Computed values

Q: What does rev-vdW-DF2 give for IrSrCsH$_{6}$ (F$\bar{4}$3m) (keeping the CsBaIrH$_{6}$ lattice)?
A: The computed bandgap energy is 2.77 eV.

Task: estimate the HSE06 hybrid DFT result for CdScRbF$_{6}$ (P312).
Answer: computed bandgap energy 7.31 eV